Simulation summary

compound, case, method, remark, binding energy (positive if bound) relative to interstitial H 5.0 Å into the amorphous InGaZnO4 (Fermi level at mid-gap of amorphous InGaZnO4) [eV]
oxygen-vacancy–hydrogen complex near the amorphous SiO2/amorphous InGaZnO4 interface (model no. 2), 1.3 Å into the a-InGaZnO4 from interface 2, HSE06, "one site in one model; a lower structure may be missing; the passivant doesn't stay bonded at the defect; binding against interstitial H probably comes from the glass's unlike sites, not an attraction; its depth differs with its charge; not checked against measurements", 0.86